ωB97M-V//ωB97X-D3(BJ) gives the gas-phase dissociation Zr(NMe2)3⁺ → Zr(NMe2)2 + NMe2⁺ (rearranged) (remark: not checked against measurements; a ground state's spin is unsure; spin-contaminated) a ΔE_diss(0 K) of 4.43 eV.
r²SCAN+rVV10//rev-vdW-DF2 predicts that Si2H6 on Ru(10-15) in the presence of preadsorbed acac (1.8 ligands/nm²) (1.69 nm² cell, acac: acetylacetonate) (remark: the same calculation in rev-vdW-DF2 missed its lab check on clean surfaces; an adsorbed state may be short-lived; only a state on top of the layer, and a chemisorbed one may have been missed; it may split as it lands) has a chemisorption or physisorption energy (negative if bound) of -0.36 eV.
DD-r²SCAN gives a complex of Bi on a lattice site and As on a lattice site in germanium (Ge) (spin magnetic moments of 1 and 0 μB in charge states +1 and 0, respectively) (remark: one charge is never the lowest (negative U); it has rearranged away from the named sites) a configuration coordinate displacement ΔQ for the +1/0 transition of 9.76 amu^½ Å and a largest atomic displacement between the +1 and 0 charge states of 0.88 Å.
optB88-vdW//rev-vdW-DF2 gives the surface reaction SiH3CH3_ad → SiH2CH3_ad + H_ad on Si-terminated WSi2(112) (tetragonal phase) in the presence of 12.9 coadsorbed O per nm² (slab area 1.24 × 10⁻¹⁴ cm² per cell) (remark: the same calculation in rev-vdW-DF2 missed its lab check on clean surfaces' barriers; the surface itself rearranges; may include a further rebuilding of the surface; it binds differently on the clean surface) a coverage-induced shift of the transition-state energy from its clean-surface value, both relative to the gas phase of 0.46 eV.
ωB97X-V predicts that the product-side complex of the gas-phase silylation Mo(N(CH3)2)4 + Si2H6 = Mo(N(CH3)2)3(SiH3) + SiH3N(CH3)2 (multiplicity = 1) has a r(N–Si) for the extra bond linking the two reactants of 2.03 Å, a bond order (Mayer) of the additional N···Si bonding interaction between the reactants of 0.55 and a Hirshfeld partial charge summed over the first reactant's atoms of 0.38 e.
r²SCAN+rVV10 gives As-for-Si substitution at the commensurate interface of tetragonal MoSi2(110) with two-layer graphene (a single solute atom per 0.71 nm², 4:13 in-plane cell ratio, misoriented by 13.9°, graphene strained 2.1%/1.8%) (remark: the same calculation in r2SCAN missed its lab check; an idealized interface, with no sites tried inside the graphene) a Rice-Wang change in work of separation per solute atom, solute on the MoSi2 fracture surface (negative if embrittling) of 0.00 eV and a change in ideal work of separation per unit area on solute segregation, solute remaining on the MoSi2 surface of 0.00 J m⁻².
r²SCAN on r²SCAN+rVV10 geometries predicts that one N2 molecule in amorphous Sc2O3 (at one cell's bottleneck, in a ring of 4 Sc and 4 O atoms, centred 1.25 Å from the nearest atom of the undisturbed glass, closest contact N to O 2.25 Å) (remark: not checked against measurements; a learned potential made the glass; bonds of the glass change; for the intact gas, which may also react with the glass; one of the path's saddles is unconfirmed, so the barrier may be too low; a lower path may be missing) has an activation energy of permeability (peak of the lowest-barrier path across the glass, gas-phase reference) of 4.23 eV and a percolation barrier for diffusion through the glass, measured from the deepest site of 2.86 eV.
rev-vdW-DF2 predicts that the elementary step CH2N* + * → HCN* + H* on NiAl(100) with Al termination (remark: this method missed its lab check; the barrier may be too low, as DFT didn't follow the whole path) has an E_TS − E_IS, with the adsorbed reactant as initial state of 0.68 eV.
r²SCAN+rVV10//rev-vdW-DF2 gives the reaction Co(iPr-amd)2(g) + 8 O3(g) → Co(s) + 12 CO2(g) + 4 HCN(g) + 15 H2(g) (iPr-amd: N,N'-diisopropylacetamidinate) (remark: this method missed its lab check, putting depositions too far uphill) a ΔE_rxn (electronic) of -48.39 eV, a free energy of reaction, ΔG_r, at 200 °C and a partial pressure of 1 bar for each gas of -65.26 eV, a free energy of reaction, ΔG_r, at 300 °C and a partial pressure of 1 bar for each gas of -68.16 eV and a free energy of reaction, ΔG_r, at 400 °C and a partial pressure of 1 bar for each gas of -71.08 eV.
harmonic transition-state theory on r²SCAN+rVV10//rev-vdW-DF2 predicts that the reaction SiH3CH3* → CH3* + SiH3* on Si-terminated NiSi2(111) precovered with 15.6 Ni per nm² (1.15 nm² cell) (remark: the same calculation in rev-vdW-DF2 missed its lab check on clean surfaces' barriers) has a decadic logarithm of the forward rate coefficient in s⁻¹ at 200 °C of 4.6, a decadic logarithm of the forward rate coefficient in s⁻¹ at 300 °C of 6.0, a decadic logarithm of the forward rate coefficient in s⁻¹ at 400 °C of 7.0, a common logarithm of the rate constant of the back reaction in s⁻¹ per site, at 300 °C and unit coverages of 7.3 and a log10 of the reactive sticking probability at 300 °C of 0.0.
r²SCAN+rVV10 gives the reaction Sn-O + H2O → Sn-OH + H-O of one molecule with one Sn-O bond in amorphous SnO2 (at one 2.05 Å bond picked as typical, with the attacked Sn bonded to 6 O, and the leaving O to 3 Sn at angles of 102° and 130° to the bond) (remark: a learned potential made the glass; other bonds change too; the attacked bond doesn't fully break; includes a lasting rearrangement of the glass) a ZPE correction to the barrier measured from the separated reactants (free gas and empty glass) of 0.07 eV and a ZPE(products) − ZPE(free reactant molecule) − ZPE(empty glass) of 0.14 eV.
PBEsol on r²SCAN geometries gives the recoil ejection of SiO(CH3) from the surface of cristobalite (α) SiO2(101) holding 4.9 OCH3 per nm² (SiO(CH3) recoiling as a unit along the outward normal, bound to the surface by 3 Si–O bonds, its Si initially 3.33 Å below the uppermost atom, 1.63 nm² supercell at 0 K) (remark: not checked against measurements) a frozen-geometry removal energy E_rem of neutral SiO(CH3) of 15.99 eV.